Simulation summary

LiSrGa4 in P-6m2 by DFT-r2SCAN => formation enthalpy -0.45 eV per atom
Sr2As2O7 in C2/m by DFT-r2SCAN => formation enthalpy -2.24 eV per atom
InHf4N3 in P63/mmc by DFT-r2SCAN => formation enthalpy -1.55 eV per atom
Sc3AlO6 in R-3 by DFT-HSE06 => formation enthalpy -3.59 eV per atom
BaS in Pm-3m by PBE0 => formation enthalpy -2.14 eV per atom; vs expt.: BaS (Fm-3m): formation enthalpy = -460 kJ/mol (298 K)
Cu2MgSiSe2S2 in C2 by r2SCANh => formation enthalpy -0.78 eV per atom
V2P in Pnma by DFT-r2SCAN => formation enthalpy -0.87 eV per atom
NaDyO2 in C2/c by DFT-r2SCAN => formation enthalpy -3.08 eV per atom
Sn3Te2Se in P-3m1 by DFT-r2SCAN => formation enthalpy -0.30 eV per atom
Li2PtIn in F-43m by DFT-PBEsol => formation enthalpy -0.56 eV per atom
Be5Te3Se2 in I-4m2 by r2SCAN+rVV10 => formation enthalpy -0.62 eV per atom
Na2Te2O7 in Imma by r2SCANh => formation enthalpy -1.37 eV per atom
CsAuP in Cmce by r2SCAN+rVV10 => formation enthalpy -0.59 eV per atom
Ga2Si2O7 in P21/c by DFT-HSE06 => formation enthalpy -2.45 eV per atom
Cu4TeS3 in Pmn21 by DFT-r2SCAN => formation enthalpy -0.21 eV per atom
tolovkite (IrSbS) in P213 by r2SCAN+D4 => formation enthalpy -0.61 eV per atom